At the r²SCAN+rVV10 level, a 2D slab of rhombohedral TaTe2 in R3m, no. 160 (3 monolayers) shows an electron work function of 5.11 eV.
At the GGA-PBEsol level, the (11-20) surface of VCo2NiSi5 in P3m1 (3.8 Å film) shows an electron work function of 4.79 eV.
At the HSE level, a slab cut parallel to the (11-20) plane of WTi2VC4 (approximately 8 Å thick) shows an electron work function of 4.10 eV.
According to r²SCAN, the (100) surface of V3Si2 in P4/mbm (12.6 Å film) has an electron work function of 4.50 eV.
According to LDA, tetragonal HfVGe (001) in P4/nmm, no. 129 (7.2 Å thick) has an electron work function of 3.58 eV.
At the HSE level, the (010) surface of Fe3PdNi6 in P21/m (8.1 Å film) (remark: doubtful) shows an electron work function of 4.63 eV.
At the BLYP level, the (100) surface of SrPtAuSn2 in P4/nmm (9.4 Å film) shows an electron work function of 3.31 eV.
According to r²SCAN, a (10-10) film of Ca2Cu3 (about 11 Å thick, with Eu for the outermost Ca) has an electron work function of 2.82 eV.